Simulation summary

At the r²SCAN ΔSCF level, an O atom (of a hydroxyl; neighbours Zn at 1.96 Å (which has 4 O), Ga at 2.08 Å (5 O), Zn at 2.31 Å (5 O); H at 0.970 Å; 0.97 Å from the defect) at interstitial H (charge -1; as a hydroxyl; nearest metals Zn at 2.4 Å, Ga at 2.4 Å, Zn at 2.7 Å, In at 3.1 Å and In at 3.3 Å) in amorphous form of InGaZnO4 (remark: a learned potential made the glass; metals trap two of the electrons, and in HSE06 such forms are almost never as stable as charge +1; includes a lasting rearrangement of the glass; without the cell's charged background, about 0.2 eV higher per unit of positive charge) shows a core-level O 1s binding-energy shift (relative to its element's mean in the defect-free film) of 1.46 eV.